Formula  Space group  System  Method  Remark  Surface energy per unit area [J/m2]
SrRu2SiP  I4mm  (100) surface, 4.1-Å-thick slab  HSE06  doubtful: it includes the strain energy of another functional's geometry  1.84
MnPdNiGa  I-4m2  (100) surface, 7.6-Å-thick slab  r2SCAN  -  1.65
Zr2MoSi6  C222  (001) surface, 6.7 Å film  LDA  doubtful: it includes the strain energy of another functional's geometry  2.04
Bi2Se2Te  Immm  (100) surface, 10.6-Å-thick slab  r2SCAN  -  0.42
NiV2S4  C2/m  (010) surface, 6.3-Å-thick slab  PBEsol  -  0.79
perovskite CaSnO3  -  (100) surface, 11.4-Å-thick slab  PBEsol  -  1.35
Rh2B  Pnnm  (001) surface, 9.4-Å-thick slab  r2SCAN  -  2.69
La3BiS2  P-3m1  (11-20) surface, 8.6-Å-thick slab  LDA (VWN)  doubtful: it includes the strain energy of another functional's geometry  1.06
Ti3Ru  Cmcm  (010) surface, 4.4-Å-thick slab  r2SCAN  -  2.12
BaCuSi  P2_13  (001) surface, 6.5-Å-thick slab  HISS  doubtful: it includes the strain energy of another functional's geometry  0.69
YCuBC  P4/nmm  (100) surface, 7.1 Å film  PBEsol  -  2.15
MgCuP  P6_3mc  (10-10) surface, 3.4-Å-thick slab  r²SCAN+rVV10  -  1.34
Cd2Zn3Se5  I-4m2  (100) surface, 6.1-Å-thick slab  PET-MAD-S 1.6+D3(BJ) (machine-learned potential)  -  0.57
delta-Pd2Al3  P-3m1  (11-20) surface, 6.3 Å film  r²SCAN+D3(BJ)  -  1.79
YScAg4  P4/mmm  (110) surface, 10.1 Å film  vdW-DF3-opt2  doubtful: it includes the strain energy of another functional's geometry  1.18
LaAg2Al2  I4/mmm  (100) surface, 4.5-Å-thick slab  HSE06  doubtful: it includes the strain energy of another functional's geometry  1.16